Computed values

GLLB-SC predicts that tetragonal K2MgCl4 (#139) has a calculated Eg (GLLB-SC) of 9.23 eV.